First-principles data

intralayer interstitial Re in free-standing monolayer WSe₂ (2H phase) was studied in dielectric-dependent range-separated hybrid r2SCAN (remark: the same atoms are lower as another defect; its charges may be different centres; such values missed their lab check), where its (+/0) thermodynamic transition level above the valence band edge equals 0.98 eV, its donor ionization energy (+/0) equals 1.59 eV, its (+1/0) charge transition level relative to the vacuum level equals -4.78 eV, its acceptor ionization energy (0/-) equals 1.52 eV, its (0/-) thermodynamic transition level below the conduction band edge equals 1.06 eV and its (0/-1) charge transition level relative to the vacuum level equals -4.25 eV. Within HISS, the point defect Re_Al in w-AlN (overall spin moment 1 μB when the defect charge is +1, 0 μB when it is 0) (remark: this method missed its lab check) is found to have a (+/0) thermodynamic transition level above the valence band edge of 3.68 eV and a donor ionization energy (+/0) of 2.94 eV.